| formula | symmetry | theory | mean Bader basin volume (Bi) [Å³] | mean Bader basin volume (W) [Å³] | mean Bader basin volume (O) [Å³] |
|---|---|---|---|---|---|
| bismuth tungstate (Bi2WO6) | P42/mnm | DFT-r2SCAN | 18.0 | 8.9 | 14.4 |